Calculated properties

## OH-terminated amorphous Al<sub>2</sub>O<sub>3</sub> (7.2 OH nm⁻²), Al atom (in C6H19AlN3; bonded to 3 N, and to O of the surface) of reacted Al(NMe2)3 (turned into C6H19AlN3 (with H from the slab, on Al and O)), adsorption density 0.90 nm⁻²
r2SCAN on r2SCAN+rVV10 geometries results
remark: one small patch, and a learned potential made the glass; the surface is metastable, as it has a lower form; other products may be lower
Bader charge of Al (ground state): 2.42 e
Bader charge of Al (with the core hole, counting its charge): 2.77 e
adsorbate's gain of Bader electrons with the core hole (which overstates the charge transfer): 0.20